Simulation summary

Q: What does DFT (PBE) give for SnSi5GeC5 (space group Pm) (remark: doubtful: it includes the strain energy of another functional's geometry)?
A: The energy of mixing from SnSi5Ge6 and SnSi5C6 in the Pm structure is 249.7 meV/atom.